{"compound": "AsBrCd3I2", "space_group": "No. 6", "method": "r2SCAN+rVV10", "Cd phonon band center [cm^-1]": 92, "As phonon band center [cm^-1]": 174, "I phonon band center [cm^-1]": 73, "Br phonon band center [cm^-1]": 91}